Simulation summary

1. CoPt3Ni4 (C2/m): r2SCAN D(E) averaged from about 0.2 eV below to about 0.2 eV above E_F 0.772 states/eV per atom, spin polarization near the Fermi level -61.06 %, max. atomic spin moment m_s 2.075 μ_B
2. Hf6VSb2 (P-62m), sheared by +5.4% between the [1-100] and [0001] axes: BLYP D(E) averaged from about 0.2 eV below to about 0.2 eV above E_F 0.809 states/eV per atom
3. CuMoFe2Pt4 (P4/mmm): r2SCAN D(E) averaged from about 0.2 eV below to about 0.2 eV above E_F 0.538 states/eV per atom, spin polarization near the Fermi level -20.84 %, max. atomic spin moment m_s 3.274 μ_B
4. YSc2Pd3 (P4/mmm), +1.6% biaxial strain in the (001) plane: r2SCAN D(E) averaged from about 0.2 eV below to about 0.2 eV above E_F 0.603 states/eV per atom, half-trace of the in-plane stress tensor (compression negative) 2.934 GPa
5. Mo4Co3Ni3 (P3m1): N12 D(E) averaged from about 0.2 eV below to about 0.2 eV above E_F 1.161 states/eV per atom, spin polarization near the Fermi level -33.90 %, max. atomic spin moment m_s 1.650 μ_B
6. B2 CoFe, biaxial ε_∥ = +4.5%, (110) plane: LDA D(E) averaged from about 0.2 eV below to about 0.2 eV above E_F 0.917 states/eV per atom, mean Fermi speed 3.258 10⁵ m/s, spin polarization near the Fermi level -64.98 %, max. atomic spin moment m_s 2.656 μ_B, magnetocrystalline anisotropy energy (positive for an easy axis) -0.074 meV/atom, magnetocrystalline anisotropy energy density (positive for an easy axis) -1.060 MJ/m³ [observed: unstrained Fe0.5Co0.5 (alloy): magnetic anisotropy constant = -0.0068 MJ/m³ (293 K, K1); unstrained CoFe (Pm-3m): ordered moment = 2.9 μB (for Fe)]
7. MgLa2CoC (P4/mmm): r2SCAN D(E) averaged from about 0.2 eV below to about 0.2 eV above E_F 0.675 states/eV per atom
8. FeIn2 (Fddd): PBEsol (remark: not the ground state) D(E) averaged from about 0.2 eV below to about 0.2 eV above E_F 0.858 states/eV per atom, spin polarization near the Fermi level -54.37 %, max. atomic spin moment m_s 2.053 μ_B